DFT results

formula & space group & system & method & DOS near E$_{F}$ (about ±0.4 eV) [states/eV per atom] & spin polarization around the Fermi energy [%] & largest on-site spin moment [μB] \\
\hline
Nb3VO8 & Pmmm & -2.4% uniaxial strain along [100] & GGA-PBEsol & 0.466 & 38.65 & 1.526 \\